Calculations on HfCp2Me2 adsorbed on Si(100)-(2×1), with one Cl on each dimer atom (coverage 0.85 per nm², reacted: split into HfC11H13Cl (with Cl from the surface, unbound) and CH3 (on Si), 1 Hf-C bond opened) with ωB97M-V//r2SCAN+rVV10 (remark: not checked against measurements; other products may be lower) yield an energy of reactive adsorption from the gas phase, negative for exothermic adsorption of -2.05 eV.

With RPBE-D3//r2SCAN+rVV10, we obtain for HCl on am-HfO2 with a surface OH concentration of 6.7×10¹⁴ cm⁻² (coverage 0.84 per nm², reacted: split into Cl (on Hf) and H (on O), 1 Cl-H bond opened) (remark: not checked against measurements; one small patch, and a learned potential made the glass; other products may be lower) an energy of reactive adsorption from the gas phase, negative for exothermic adsorption of -1.34 eV.

With HSE06-D3//r2SCAN+rVV10, we obtain for ZnEt2 adsorbed on bare α-Al2O3(0001) (coverage 0.73 per nm², reacted: split into ZnC2H5 (on O) and C2H5 (on Al), 1 Zn-C bond opened) (remark: not checked against measurements; other products may be lower) an energy of reactive adsorption from the gas phase, negative for exothermic adsorption of -2.78 eV.

Calculations on CF on α-cristobalite SiO2(101) with 4.9 single silanols per nm² (coverage 0.61 per nm², reacted: CHOF (with OH from the surface, on Si)) with r2SCAN+rVV10 (remark: this method missed its lab check; other products may be lower) yield an energy of reactive adsorption from the gas phase, negative for exothermic adsorption of -2.10 eV.

With r2SCAN+rVV10, we obtain for WOCl4/(2×2)-O/Ru(0001) with a quarter monolayer of hcp-site O (coverage 0.99 per nm², reacted: split into WOCl3 (on O and Ru) and Cl (on Ru), 1 W-Cl bond opened) (remark: not checked against measurements; other products may be lower) an energy of reactive adsorption from the gas phase, negative for exothermic adsorption of -3.60 eV.

Calculations on W(NtBu)2(NMe2)2 adsorbed on bare Mo(110) (coverage 0.65 per nm², reacted: split into WC10H24N3 (on Mo) and C2H6N (on Mo), 1 W-N bond opened) with rev-vdW-DF2 (remark: the same calculation in r2SCAN+rVV10 missed its lab check; other products may be lower) yield an energy of reactive adsorption from the gas phase, negative for exothermic adsorption of -4.83 eV.

Calculations on HfCp(NMe2)3 adsorbed on hydroxylated wurtzite ZnO(10-10), with 3.0 terminal OH, 3.0 bridging OH and 3.0 H2O per nm² (coverage 0.75 per nm², reacted: HfC11H24N3 (with H from the surface, on O)) with HSE06-D3//r2SCAN+rVV10 (remark: not checked against measurements; other products may be lower) yield an energy of reactive adsorption from the gas phase, negative for exothermic adsorption of -1.36 eV.

With rev-vdW-DF2//r2SCAN+rVV10, we obtain for SiH(NMe2)3 adsorbed on hydroxylated anatase TiO2(001), with 4.7 terminal OH per nm² (coverage 0.78 per nm², reacted: its Si on 1 O, rearranged, and in the adsorbate 1 Si-H bond opened and 1 N-H bond formed, and in the surface 1 O-H bond opened and 1 O-H bond formed) (remark: not checked against measurements; electrons probably enter the slab's conduction band, so it's sensitive to the cell and method; the real surface's reconstruction is left out; other products may be lower) an energy of reactive adsorption from the gas phase, negative for exothermic adsorption of -1.31 eV.